First-principles data

LaIn2Sn (space group P4/mmm)
functional: PET-MAD-S 1.6 (machine-learned potential)
modulus of rigidity (Hill average): 25.49 GPa
Hill-averaged Young's modulus: 63.69 GPa
elastic constant C11: 74.24 GPa
elastic constant C12: 34.57 GPa
elastic constant C13: 25.95 GPa
elastic constant C33: 62.55 GPa

NbTiS4 (space group Pmn21)
functional: MACE-MPA-0 (machine-learned potential)
remark: doubtful: it relaxed to a cell whose proportions differ from the given one's by over 8%
modulus of rigidity (Hill average): 33.66 GPa
Hill-averaged Young's modulus: 87.31 GPa
polycrystalline Poisson's ratio ν (Hill average): 0.297
v_L (polycrystal): 5.605 km s⁻¹
S-wave velocity of the polycrystalline material: 3.012 km s⁻¹
Debye temperature derived from elastic moduli: 368.4 K

LiScN2I2 (space group P21/c)
functional: PET-MAD-S 1.6 (machine-learned potential)
modulus of rigidity (Hill average): 14.24 GPa
Hill-averaged Young's modulus: 37.50 GPa

ZrTiH4 (space group C2/m)
functional: MACE-MPA-0 (machine-learned potential)
remark: doubtful
modulus of rigidity (Hill average): 49.32 GPa
Hill-averaged Young's modulus: 132.7 GPa
elastic constant C11: 207.7 GPa
elastic constant C12: 103.8 GPa
elastic constant C13: 106.9 GPa
elastic constant C33: 242.7 GPa

α-GeSe (space group Pnma)
functional: rev-vdW-DF2
modulus of rigidity (Hill average): 18.57 GPa
Hill-averaged Young's modulus: 45.99 GPa
polycrystalline Poisson's ratio ν (Hill average): 0.238

FeCo2NiB4 (space group Pm)
functional: PET-OMat-S (machine-learned potential)
modulus of rigidity (Hill average): 135.5 GPa
Hill-averaged Young's modulus: 349.7 GPa
polycrystalline Poisson's ratio ν (Hill average): 0.291
v_L (polycrystal): 7.933 km s⁻¹
S-wave velocity of the polycrystalline material: 4.310 km s⁻¹
Debye temperature derived from elastic moduli: 720.5 K

Ga3As2Sb (space group P3m1), lattice fixed to that of In3As2Sb
functional: PET-OMat-S (machine-learned potential)
modulus of rigidity (Hill average): 23.29 GPa
Hill-averaged Young's modulus: 47.63 GPa
elastic constant C11: 48.03 GPa
elastic constant C12: 2.35 GPa
elastic constant C13: -1.05 GPa
elastic constant C33: 53.15 GPa

YAu4In (space group F-43m)
functional: PET-OMat-S (machine-learned potential)
modulus of rigidity (Hill average): 20.44 GPa
Hill-averaged Young's modulus: 57.54 GPa
elastic constant C11: 114.5 GPa
elastic constant C12: 98.57 GPa
elastic constant C44: 37.68 GPa